First-principles data

orthorhombic intermetallic V$_{11}$Pt [Immm, No. 71], (001) surface plane, film 12.4 angstroms in thickness by PET-OMAD-S (machine-learned potential) => surface energy γ 2.86 J m⁻²
orthorhombic strontium silver aluminum silicide SrAgAl$_{2}$Si [Imm2, No. 44], (010) surface plane, film 4.4 angstroms in thickness by HSE06 hybrid DFT (remark: doubtful: it includes the strain energy of another functional's geometry) => surface energy γ 0.89 J m⁻²
La2NiGaSi2 [Imm2], (010) surface, 6.3 Å film by HSE06 hybrid DFT (remark: doubtful: it includes the strain energy of another functional's geometry) => surface energy γ 1.42 J m⁻²
rhombohedral titanium carbide Ti$_{4}$C [R-3m, No. 166], (10-11) surface plane, film 10.3 angstroms in thickness by MS1 (remark: doubtful: it includes the strain energy of another functional's geometry) => surface energy γ 2.23 J m⁻²
AlP [P42/mnm], (001) surface, 11.7 Å film by rSCAN (remark: doubtful: it includes the strain energy of another functional's geometry) => surface energy γ 0.95 J m⁻²
hexagonal hafnium platinum aluminum germanide Hf$_{3}$PtAl$_{3}$Ge$_{2}$ [P-62m, No. 189], (10-10) surface plane, film 5.9 angstroms in thickness by SG4 (remark: doubtful: it includes the strain energy of another functional's geometry) => surface energy γ 1.63 J m⁻²
rhombohedral magnesium cyanamide [R-3m, No. 166], (10-10) surface plane, film 4.7 angstroms in thickness by MACE-MPA-0 (machine-learned potential) => surface energy γ 1.20 J m⁻²
tetragonal intermetallic Pd$_{3}$AuZn$_{4}$ [P4/mmm, No. 123], (110) surface plane, film 8.2 angstroms in thickness by PET-OMat-S (machine-learned potential) => surface energy γ 1.08 J m⁻²
orthorhombic indium gallium aluminum phosphide InGaAlP$_{3}$ [Cmc2$_{1}$, No. 36], (110) surface plane, film 3.9 angstroms in thickness by PBEsol+D3(BJ) (remark: doubtful: it includes the strain energy of another functional's geometry) => surface energy γ 0.92 J m⁻²
tetragonal intermetallic Pt$_{2}$Ag$_{3}$ [I4/mmm, No. 139], (101) surface plane, film 8.3 angstroms in thickness by DFT (PBEsol) => surface energy γ 1.47 J m⁻²
monoclinic intermetallic CoNi$_{4}$Cu$_{5}$ [C2/m, No. 12], (100) surface plane, film 12.4 angstroms in thickness by PET-OMat-S (machine-learned potential) => surface energy γ 2.06 J m⁻²
tetragonal intermetallic ScV$_{2}$Ga$_{4}$ [I4/mmm, No. 139], (101) surface plane, film 4.0 angstroms in thickness by r2SCAN+D3(BJ)-ATM (remark: doubtful: it includes the strain energy of another functional's geometry) => surface energy γ 1.77 J m⁻²
orthorhombic ordered PtGe$_{0.5}$Sn$_{0.5}$ [Pmmn, No. 59], (001) surface plane, film 13.7 angstroms in thickness by r2SCAN+rVV10 (remark: doubtful: it includes the strain energy of another functional's geometry) => surface energy γ 1.12 J m⁻²
Ca4AlSn3 [I4/mcm], (101) surface, 13.3 Å film by DFT (PBEsol) => surface energy γ 0.86 J m⁻²
tetragonal intermetallic Zr$_{3}$Ti$_{2}$Ag [P4/mmm, No. 123], (110) surface plane, film 4.3 angstroms in thickness by PET-OMat-S (machine-learned potential) => surface energy γ 1.26 J m⁻²
trigonal intermetallic HfTaNb [P3m1, No. 156], (11-20) surface plane, film 7.0 angstroms in thickness by DFT (PBEsol) => surface energy γ 2.22 J m⁻²
tetragonal lanthanum palladium gallium germanide LaPd$_{2}$GaGe [P4/nmm, No. 129], (100) surface plane, film 6.5 angstroms in thickness by rev-vdW-DF2 (remark: doubtful: it includes the strain energy of another functional's geometry) => surface energy γ 1.33 J m⁻²
AgZnAsO4 [I-4], (100) surface, 5.0 Å film by r2SCAN+rVV10 (remark: doubtful: it includes the strain energy of another functional's geometry) => surface energy γ 0.66 J m⁻²
NpAs2 [P4/nmm], (100) surface, 9.8 Å film by PET-OMat-S (machine-learned potential) => surface energy γ 1.18 J m⁻²
K2TlVSe4 [I-42m], (001) surface, 19.1 Å film by r2SCAN meta-GGA => surface energy γ 0.20 J m⁻²
orthorhombic zirconium cobalt germanide ZrCoGe [Pnma, No. 62], (001) surface plane, film 14.3 angstroms in thickness by HSE06 hybrid DFT (remark: doubtful: it includes the strain energy of another functional's geometry) => surface energy γ 2.64 J m⁻²
vacancy-ordered double perovskite cesium hexachlorozirconate, (111) surface plane, film 12.0 angstroms in thickness by DFT-LDA (remark: doubtful: it includes the strain energy of another functional's geometry) => surface energy γ 0.12 J m⁻²
trigonal As$_{2}$BiY$_{3}$ [P-3m1, No. 164], (10-10) surface plane, film 14.3 angstroms in thickness by WC (remark: doubtful: it includes the strain energy of another functional's geometry) => surface energy γ 1.59 J m⁻²
α-cristobalite silicon dioxide [P4$_{1}$2$_{1}$2, No. 92], (101) surface plane, film 12.3 angstroms in thickness by DFT (PBEsol) => surface energy γ 0.56 J m⁻² [experiment: SiO2 (phase not stated): mean surface energy = 0.287 J/m² (surface free energy in vacuo)]
α-gallia, (0001) surface plane, film 6.7 angstroms in thickness by rSCAN (remark: doubtful: it includes the strain energy of another functional's geometry) => surface energy γ 1.19 J m⁻²
tetragonal intermetallic NiCu$_{2}$Al$_{3}$ [P4/mmm, No. 123], (110) surface plane, film 10.4 angstroms in thickness by HSE06 hybrid DFT (remark: doubtful: it includes the strain energy of another functional's geometry) => surface energy γ 1.19 J m⁻²
rhombohedral barium zirconium phosphide BaZrP$_{2}$ [R-3m, No. 166], (11-20) surface plane, film 5.9 angstroms in thickness by r2SCAN meta-GGA => surface energy γ 1.00 J m⁻²
Y3FeAg [P21/m], (010) surface, 3.8 Å film by r2SCAN meta-GGA => surface energy γ 1.08 J m⁻²
ScAu2Al [Fm-3m], (110) surface, 6.9 Å film by MS-B86bl (remark: doubtful: it includes the strain energy of another functional's geometry) => surface energy γ 1.14 J m⁻²
orthorhombic lithium peroxide [Pnma, No. 62], (010) surface plane, film 9.8 angstroms in thickness by r2SCAN meta-GGA => surface energy γ 0.76 J m⁻²
TlAt [Fm-3m], (001) surface, 14.0 Å film by PET-MAD-S 1.6 (machine-learned potential) => surface energy γ 0.05 J m⁻²
tetragonal intermetallic Ba$_{9}$In$_{4}$ [I4/m, No. 87], (101) surface plane, film 5.4 angstroms in thickness by HSE06 hybrid DFT (remark: doubtful: it includes the strain energy of another functional's geometry) => surface energy γ 0.29 J m⁻²